{"compound": "KYbO2", "space_group": "R-3m", "method": "r²SCAN", "remark": "4f levels left out", "orientationally averaged effective hole mass (harmonic average) [mₑ]": 0.982}
{"compound": "Cd4ZnS5", "space_group": "R3m", "method": "WC", "orientationally averaged effective hole mass (harmonic average) [mₑ]": 0.320}
{"compound": "Kr", "space_group": "Fm3̄m", "method": "LDA+SOC", "remark": "doubtful", "orientationally averaged effective hole mass (harmonic average) [mₑ]": 2.422}
{"compound": "I2 S1 Sr2", "space_group": "R3̄m", "method": "PBEsol+D3(BJ)", "orientationally averaged effective hole mass (harmonic average) [mₑ]": 0.594, "modulus of rigidity (Hill average) [GPa]": 14.26, "VRH Young's modulus [GPa]": 36.01, "stiffness matrix element C11 [GPa]": 50.15, "stiffness matrix element C12 [GPa]": 13.63}
{"compound": "C₁₈H₁₀F₃NO₆S₄", "space_group": "P1̄", "system": "P = 3 GPa", "method": "optPBE-vdW", "remark": "doubtful", "orientationally averaged effective hole mass (harmonic average) [mₑ]": 2.524}
{"compound": "Ca2 Hf1 O6 Ti1", "space_group": "P4/mbm", "method": "AK13", "remark": "doubtful", "orientationally averaged effective hole mass (harmonic average) [mₑ]": 0.890}
{"compound": "O5 P1 V1", "space_group": "P4₂/mbc", "system": "+2% [001] uniaxial strain", "method": "r²SCAN+D3(BJ)", "orientationally averaged effective hole mass (harmonic average) [mₑ]": 4.913}
{"compound": "Ag2N2C2SO", "space_group": "Pm", "method": "r²SCAN+D3(BJ)", "orientationally averaged effective hole mass (harmonic average) [mₑ]": 0.813}
{"compound": "Cl4 Li2 Mn1", "space_group": "I4̄2m", "method": "LDA", "remark": "doubtful", "orientationally averaged effective hole mass (harmonic average) [mₑ]": 2.116}
{"compound": "Ca2 Mg1 O3", "space_group": "P3̄m1", "method": "PBEsol+D3(BJ)", "orientationally averaged effective hole mass (harmonic average) [mₑ]": 0.878, "modulus of rigidity (Hill average) [GPa]": 91.33, "VRH Young's modulus [GPa]": 222.6, "stiffness matrix element C11 [GPa]": 242.7, "stiffness matrix element C12 [GPa]": 76.89}
{"compound": "CH₄N₂S", "space_group": "P2₁/c", "method": "r²SCAN+D3(BJ)", "orientationally averaged effective hole mass (harmonic average) [mₑ]": 3.344}
{"compound": "O1 Zn1", "method": "PBEsol", "orientationally averaged effective hole mass (harmonic average) [mₑ]": 0.419, "experiment": "hole mass 0.59 m_e (overall value)"}